| Crystal | Space group | Case | experiment | Method | Remark | Result |
|---|---|---|---|---|---|---|
| YLiSe2 | R-3m | Zr_Y defect, Zr doping level: 25% | - | DFT (PBEsol) | doubtful | net magnetic moment of the simulation cell (spin only) 0.187 Bohr magnetons; highest spin moment of any atom 0.065 Bohr magnetons |
| Al6P2AsSb3 | Pmm2 | Ru_Al defect (site 5 of 6), on 1 of 24 sublattice sites | - | DFT (PBEsol) | - | highest spin moment of any atom 0.428 Bohr magnetons |
| Co2CrSi | Fm-3m | (110) surface, 6.0 Å film | - | DFT (PBE) | - | work function φ 4.70 eV |
| fcc nickel | - | (111) facet, 12.2 Å thick | Ni (Fm-3m): mean surface energy = 1.9 J/m² | MACE-MPA-0 (machine-learned potential) | - | surface energy per unit area 2.61 J m⁻² |